First-principles data

Q: What does PBEsol give for Cl3InK [R3, rhombohedral] (+0.5% (0001) biaxial strain)?
A: The strain-induced change in total energy is 0.113 meV atom⁻¹ and the half-trace of the in-plane stress tensor (compression negative) is 0.115 GPa.

Task: estimate the PBEsol result for InGa4N5 [Imm2] (remark: without LO-TO splitting).
Answer: top zone-centre optical mode 673 cm^-1

Task: estimate the PET-MAD-S 1.6 (machine-learned potential) result for Au2LaSb2Sr [P-3m1, trigonal].
Answer: formation enthalpy -1.04 eV/atom

Task: estimate the r2SCAN result for MgCdZn2S4 [I-4].
Answer: average ε_∞ 4.972, directionally averaged long-wavelength refractive index 2.230 and birefringence n_∥ − n_⊥ relative to the optic axis -0.006